First-principles data

Calculations on the (100) surface of SrSeO3 (Pnma) (ending in O over Se) with DFT-r2SCAN yield a filled surface states above valence top of 0.12 eV and a tensile surface stress averaged over directions of 0.9 N/m.

Calculations on a random alloy of GdTi0.375Al0.625O3 (Pnma) with DFT-HSE06 yield a calculated band gap of 2.4 eV.

With DFT-r2SCAN, we obtain for the (130) surface of Ba3BiRu2O9 (C2/c) (ending in half a plane of O over Ba3BiRu2O3) a moment within spheres of topmost atoms (Ru) of 1.27 μB.

Calculations on LiInNb3Cl9 (001) (P-1, #2) (Cl termination above In and Cl, from the bulk band edges) with DFT-r2SCAN yield an ionization energy of 4.9 eV.

With DFT-r2SCAN, we obtain for orthorhombic dicobalt phosphide (100) (Co termination above Co, P, P, Co, Co and Co) a work function of 4.5 eV.

Calculations on neutral V_{Ga} in indium gallium zinc oxide (R3m, #160) (Ga-rich) with DFT-r2SCAN yield a unrelaxed formation energy of 9.94 eV and a change of net moment of 3 μB.

With DFT-r2SCAN, we obtain for a dilute Al solute in MgNi3B2 (P6422) (remark: it replaces Mg; with a chemical potential of -0.94 eV for the replaced atom) a heat of solution from its element of -0.68 eV.

With r2SCAN with HSE06 band edges, we obtain for N_{O} in LiCuO (I4/mmm, #139) a unpaired electrons (charge 0) of 1 and a unpaired electrons (charge -1) of 0.00.

Calculations on O on As's site in Ca3In2As4 (Pnnm) (site 4g at 0.26 0.57 0, in the growth that favours it most) with r2SCAN+rVV10 with HSE06 band edges yield a formation energy with Fermi level in mid gap of 2.22 eV.

With r2SCAN+rVV10 with HSE06 band edges, we obtain for N_{P} in In3AsP2 (Cc, #9) (site 4a at 0.38 0.42 0.13, in the growth that favours it most) a formation energy with Fermi level at valence band top (charge 0) of 1.47 eV and a formation energy with Fermi level at valence band top (charge -1) of 3.24 eV.

With r2SCAN with HSE06 band edges, we obtain for As_{Si} in silicon oxide phosphate (R-3, #148) (site 6c at 0 0 0.18) a unpaired electrons (charge +1) of 0.00, a unpaired electrons (charge 0) of 1 and a unpaired electrons (charge -1) of 0.00.

Calculations on AsP3 (Pm, #6) with r2SCAN+rVV10 yield an exfoliation energy of 11.1 meV/Å², an exfoliation energy of 60 meV/atom, an exfoliation energy without relaxing the layer of 28.8 meV/Å² and a layer step in vacuum level of 0.27 eV.